Calculated properties

At the DFT-r2SCAN level, OSnTi3 (space group Pm-3m) shows an unscreened intraband plasma energy of 4.02 eV, a lowest bulk plasmon energy of 8.56 eV, a −Re(ε)/Im(ε) at a wavelength of 633 nm of 0.48, an opaque-surface solar absorptance α_sol of 42 %, a T_vis of a 10 nm film of 29 % and an average interband dielectric loss factor ε″ over the 800–2500 nm band of 32.
At the r2SCAN+rVV10 shifted to the HSE06 gap level, Ce2NaS6Tl3 (space group C2/m) shows a refractive index at 589 nm for light polarized at 11° to a of 3.33, a nb(589 nm) of 3.37 and a principal index of refraction at λ = 589 nm with vibration direction 29° from c of 3.37.
At the DFT-r2SCAN level, SrAg6Al4 (space group P-6m2) shows a hyperbolic bandwidth of 0.00 eV and an average interband dielectric loss factor ε″ over the 800–2500 nm band of 47.
According to r2SCAN+U, BaMn2O8P2 (space group C2) has an electron effective mass m* of 0.61 m_e.
According to r2SCAN+U, brannerite-type MnO6V2 (space group C2/m) has a mean Mn Bader volume of 9.8 Å³, a mean V Bader volume of 6.6 Å³ and a mean O Bader volume of 13.1 Å³.
According to DFT-r2SCAN, Bi3NaO10V2 (space group P1) has an elastic stiffness constant C45 of 6.2 GPa, an elastic stiffness constant C46 of -2.7 GPa and an elastic stiffness constant C56 of -8.4 GPa.
At the DFT-r2SCAN level, GeLaNRh (space group P4/nmm) (remark: metallic, and in good metals electrons carry most of the heat) shows a B/G of 2.29, a speed of longitudinal sound waves of 5.36 km s⁻¹, a vt of 2.82 km s⁻¹, a vm of 3.15 km s⁻¹, a θD of 363 K and a minimum phonon thermal conductivity of 0.91 W/m-K.
At the DFT-r2SCAN level, BGaO3 (space group Pnma) shows an elastic stiffness constant C11 of 289 GPa, an elastic stiffness constant C12 of 115 GPa, an elastic stiffness constant C13 of 143 GPa, an elastic stiffness constant C22 of 354 GPa, an elastic stiffness constant C23 of 166 GPa and an elastic stiffness constant C33 of 356 GPa.
According to DFT-r2SCAN, PSc2Sn (space group R-3m) has a volume per atom of 21.7 Å³ per atom.
At the r2SCAN+rVV10 level, AgCdRbTe2 (space group I-4m2) shows a me* (∥ ab) of 0.20 m_e and an electron effective mass along the c axis of 0.16 m_e.
At the r2SCAN+rVV10 level, CH8AsN3O4 (space group P2_1/c) shows a n(As 4p) per atom summed over filled states of 1.2, a barycentre of the filled part of the As 4p band referenced to the valence band edge Ev of -4.91 eV, a n(O 2p) per atom summed over filled states of 5.0, a barycentre of the filled part of the O 2p band referenced to the valence band edge Ev of -2.71 eV, a n(N 2p) per atom summed over filled states of 4.2 and a barycentre of the filled part of the N 2p band referenced to the valence band edge Ev of -4.76 eV.
At the DFT-r2SCAN level, Y2Ga (space group Pnma) shows a calculated VBM–CBM gap of 0.00 eV.
At the DFT-r2SCAN level, CrMnN4Sr2 (space group Pmmn) shows a magnetic moment per atom of 0.00 μ_B/atom.
According to DFT-r2SCAN, BaPdO3 (space group P63mc) has a pressure coefficient of the band gap dE_g/dP of -18.5 meV/GPa, a calculated change in band gap per unit volumetric strain of 1.28 eV, a calculated logarithmic volume derivative of the minimum direct bandgap of -0.52 eV and an incompressibility K of 68.9 GPa.
At the DFT-r2SCAN level, Al2Sc9Zr (space group P4/mmm) shows a partial DOS of Sc 3d states at EF per eV and Sc atom of 0.94, a partial DOS of Zr 4d states at EF per eV and Zr atom of 1.13 and a partial DOS of Al 3p states at EF per eV and Al atom of 0.21.
According to DFT-r2SCAN, Fe4Ni5 (space group I4/mmm) has an unscreened intraband plasma energy of 6.41 eV, a smallest principal Drude plasma energy ħω_p of 6.30 eV, a lowest bulk plasmon energy of 12.19 eV, a −Re(ε)/Im(ε) at a wavelength of 633 nm of 0.15, an opaque-surface solar absorptance α_sol of 34 % and a T_vis of a 10 nm film of 16 %.